Crystal & Space group & System & Theory & Remark & Result \\
\hline
gaseous MoOClBr & - & name: bromochlorooxomolybdenum & binary-encounter-Bethe (BEB) theory on Hartree-Fock orbitals with an ωB97M-V threshold & not checked against measurements; Hartree-Fock's electronic state may differ from DFT's & total electron-impact ionization cross section Q_ion(10 eV) 0.0336 Å²; total electron-impact ionization cross section Q_ion(12 eV) 0.214 Å²; total electron-impact ionization cross section Q_ion(15 eV) 1.53 Å²; total electron-impact ionization cross section Q_ion(20 eV) 4.37 Å²; total electron-impact ionization cross section Q_ion(30 eV) 8.12 Å²; total electron-impact ionization cross section Q_ion(50 eV) 11.1 Å² \\
bare NiAl(110) surface & - & O atom (in C3NiO3; bonded to C; O-C 1.17 Å; one of 2 alike) of reacted Ni(CO)4 (split into C3NiO3 (on Al and Ni) and CO (on Ni)), adsorbed at an areal density of 1.08/nm² & r2SCAN ΔSCF on r2SCAN+rVV10 geometries & its lab check passed, but had no case like this; other products may be lower & O 1s core-level binding energy relative to E_F (calibrated against one experimental peak) 531.36 eV \\
capacitor stack at 0 V (film: wurtzite Al0.67Sc0.33N (0001), both electrodes: N-terminated WN (0001)) & - & 8 cation layers, cation-ordered alloy with the minority species in zigzag chains, NiAs-structured WN strained into lattice match with the film, sharp-interface monodomain model & r2SCAN+rVV10 & not checked against measurements & mean out-of-plane polar cation–anion displacement δ_z in the bulk crystal 0.50 Å \\
thermally activated (plasma-free) ALD of Mo3Si on Mo3Si(110) with Si termination, exposures in the order MoCl4, Si2Cl6, H2 & - & doses: 10 Pa for 2 s then 100 Pa for 10 s then 100 Pa for 10 s, with 5 s purges & a mean-field microkinetic model on RPBE//rev-vdW-DF2 (worse than guessing on published processes) & this model missed its lab check; no growth of Mo3Si; that may be false, as this functional puts deposition too far uphill; not yet steady & net per-cycle Mo growth at 100 °C 0.059 atoms/nm²; net per-cycle Si growth at 100 °C 0.00 atoms/nm² \\
adjacent V_W–H_ad pair in a free-standing 2H-WSe2 monolayer & - & - & hybrid DFT (HSE06) & a charge is only barely stable; such values missed their lab check & (-/2-) CTL above the VBM 2.05 eV; (-/2-) CTL below the CBM 0.03 eV; position of the -1/-2 defect transition level relative to E_vac -3.42 eV \\
amorphous In-Ga-Zn oxide (In:Ga:Zn = 3:2:1) & - & In atom (neighbours O at 2.11, 2.14, 2.19, 2.20, 2.21 and 2.38 Å; nearest metal Zn at 2.97 Å; 5.03 Å from the defect) at an O vacancy (charge +1; the missing O was bonded to 2 In and 2 Ga; nearest metals In at 2.1 Å, Ga at 2.3 Å, In at 2.3 Å, Ga at 2.4 Å and In at 3.0 Å) & HSE06 on r2SCAN geometries & a learned potential made the glass; it may ionize in a larger cell; this form is never the stable one in HSE06 & s contribution to the local spin moment in the PAW sphere 0.008 electrons; spin-up minus spin-down p occupancy of the atom's PAW sphere 0.001 electrons; on-site d spin population (PAW sphere) 0.000 electrons \\
amorphous oxide with a metal composition of In:Ga:Zn = 2:1:2 & - & O atom (of a hydroxyl; neighbours In at 2.08 Å (which has 4 O), In at 2.15 Å (6 O); H at 0.985 Å; 0.98 Å from the defect) at interstitial H (charge +1; as a hydroxyl; nearest metals Ga at 2.4 Å, In at 2.4 Å, In at 2.7 Å, Zn at 2.8 Å and Zn at 3.0 Å) & LAK on r2SCAN geometries & such values missed their lab check; a learned potential made the glass; the sign means little, as η is near 1 & ¹⁷O quadrupole coupling C_Q (eQV_zz/h) 5.06 MHz; η_Q 0.96 \\
zinc-blende InP & F-43m & Gd on In's site, neutral & hybrid DFT (HSE06) & - & onsite force constant Φ_ii of the gadolinium atom along any direction 10.1 eV/Å² \\